CoPd3Zn4 (space group P4/mmm) was studied in SOGGA, where its average volume per atom equals 13.0 Å³/atom.
Within HSE06, GdAl3C3 (space group P63/mmc) is found to have a density of states within about 0.4 eV of the Fermi energy of 0.015 states/eV per atom and a maximum spin magnetic moment on a single atom of 7.002 Bohr magnetons.
Within PBEsol, IrNi5Zn4(110) surface (space group P4/mmm) (slab thickness = 5.6 Å) is found to have a density of states within about 0.2 eV of the Fermi energy of 0.839 states/eV per atom.
Within HSE06, TiTaNiAu (space group P4mm) (remark: doubtful: it includes the strain energy of another functional's geometry) is found to have a formation energy from the elements of -0.34 eV/atom.
Within r²SCAN, a neutral fluorine vacancy (2-fold site) in Rb2KPdF6 (space group I4/m) (30-site supercell) is found to have a largest host-atom relaxation distance of 0.638 angstrom.
Mg2ZnO3(100) surface (space group Cmc2_1) (slab thickness = 4.9 Å) was studied in PBEsol, where its electron affinity χ equals 2.93 eV.
Within r²SCAN, NaLi2CrO4(100) surface (space group I-42m) (slab thickness = 10.0 Å) is found to have a net spin moment of 0.12 μB/atom.
Within rev-vdW-DF2, a neutral Si-on-Ni antisite (next to 5 Si and 3 V) in VNi2Si3 (space group R3m) (24-atom cell) is found to have a density of states within about 0.4 eV of the Fermi energy of 0.569 states/eV per atom.
The (101) surface of Au2Sn (space group I4/mmm) (13.6 Å film) was studied in HSE06, where its density of states within about 0.2 eV of the Fermi energy equals 0.289 states/eV per atom.
Ti5Ni6Al(001) surface (space group Immm) (slab thickness = 17.9 Å) was studied in r²SCAN, where its mean nearest-neighbour (NN) spacing equals 2.495 angstrom, its film thickness (nucleus to nucleus) equals 16.32 angstrom and its separation of the closest pair of atoms equals 2.410 angstrom.
Tantalum on the arsenic site (6-fold site) in α-arsenic telluride (space group C2/m) (1 of 12 replaced) was studied in r2SCAN+D3(BJ) (remark: doubtful: the moment doesn't fit the electron count, so bands are partly filled on this k-mesh), where its total magnetic moment per cell equals 1.25 Bohr magnetons and its maximum spin magnetic moment on a single atom equals 0.728 Bohr magnetons.
Within PBEsol, LiSiGeAs3 (space group Cc) is found to have a compression modulus of 50 GPa.